Simulation summary

compound, space group, method, result
C₇H₇BrO, P2₁, r2SCAN+rVV10 shifted to the HSE06 gap, threshold energy for direct absorption of 1 per micrometer 4.89 eV; calculated offset of the absorption onset above the band gap 0.36 eV; threshold energy for direct absorption of 10 per micrometer 4.93 eV; α at 589 nm (direct transitions only) 0.00 per μm; theoretical maximum power conversion efficiency of a 0.5 μm thick solar cell from direct absorption 0.0 %
Ca₂MgRh₄Ga₃, P-4m2, DFT (r2SCAN), L* (CIELAB colour) 81; CIE 1976 a* coordinate 1; color parameter b* 4; C* (CIELAB color) 4
Ca₃Au₄In₄, Immm, DFT (r2SCAN), elastic stiffness C44 14.1 GPa; elastic stiffness C55 15.5 GPa; elastic stiffness C66 41.3 GPa
C₂₄H₂₀AsI, I-4, r2SCAN+rVV10, nearest-neighbour bond length d(C–H) 1.08 Å; d_NN(C–C) 1.39 Å; nearest-neighbour bond length d(C–As) 1.91 Å; nearest-neighbour bond length d(H–I) 3.42 Å
SrAg₂MgCl₆, R3, r2SCAN+rVV10 shifted to the HSE06 gap, threshold energy for direct absorption of 1 per micrometer 5.10 eV; calculated offset of the absorption onset above the band gap 0.89 eV; threshold energy for direct absorption of 10 per micrometer 5.81 eV; α at 589 nm (direct transitions only) 0.00 per μm; theoretical maximum power conversion efficiency of a 0.5 μm thick solar cell from direct absorption 0.0 %
Y₄Rh₃Zn, Pmmm, DFT (r2SCAN), imaginary dielectric function ε_2 (interband only) at 3 eV 9.5; imaginary dielectric function ε_2 (interband only) at 5 eV 9.5
Pt₄Cu₇, P-1, DFT (r2SCAN), platinum 5d density of states at the Fermi energy per eV per platinum atom 0.66; copper 3d density of states at the Fermi energy per eV per copper atom 0.15
Au2ReCl8, P-1, hybrid DFT (HSE06), calculated E_g (direct) 0.97 eV
C20H18, C2, hybrid DFT (HSE06), calculated E_g (direct) 4.06 eV; calculated band gap with SOC 3.80 eV
Ti₁₀Si₇, P-31m, DFT (r2SCAN), magnetic moment per atom 0.00 Bohr magnetons per atom
Li₂PbMnI₆, R3, r2SCAN+U+rVV10, nearest-neighbour bond length d(Mn–I) 2.90 Å; nearest-neighbour bond length d(Li–I) 2.91 Å; nearest-neighbour bond length d(Pb–I) 3.17 Å
chromium(III) vanadate (CrVO₄), Imma, hybrid DFT (HSE06), calculated E_g (direct) 2.44 eV